Benchmark for YFe3CoB (P6/mmm)

Net moment: calculated: r²SCAN 0 μB/atom | measured: 1.02 μB (saturation moment per atom)